Calculated properties

We ran ωB97M-V/SMD//B3LYP-D4 on the aqueous oxidation of the Ga-As bond of Ga(OH)2(H2O)-AsH2 (a cluster model of GaAs) by H2O2 (3 further explicit waters, etchant at 1 mol/L, multistep oxidation) (remark: this method missed its lab check; B3LYP-D4 and ωB97M-V disagree, so the saddle may be misplaced; probably too high, as this functional overestimates saddles with a long O-O bond; the metal has fewer neighbors than in many solids, so may react far more easily than its film; the metal may hold too few waters; ωB97M-V's barriers on metals are below measured ones) and found that its ΔZPE‡ at 25 °C is -8.1 kJ mol⁻¹, its thermal enthalpy term in the activation free energy at 25 °C is 0.7 kJ mol⁻¹ and its entropic contribution (−TΔS‡) to the Gibbs free energy of activation at 25 °C is -0.7 kJ mol⁻¹.